Si2C3 (space group I-4m2, tetragonal), shear strain of +1.8% between the [110] and [001] directions
functional: DFT-PBE
energy relative to the unstrained cell: 2.238 meV/atom
shear stress: 4.167 GPa

TaNb2P3 (space group P-3m1, trigonal)
functional: DFT (LDA)
density of states within about 0.2 eV of the Fermi level: 0.693 states/eV per atom

Lu5Fe2In4 (space group Pbam, orthorhombic)
functional: DFT-PBE
energy of formation: -0.3 eV/atom

Fe2Co3Ni (space group P3m1)
functional: DFT (LDA)
density of states within about 0.2 eV of the Fermi level: 1.229 states/eV per atom
spin polarisation near the Fermi level: -59.10 %
largest spin moment on one atom: 2.474 μB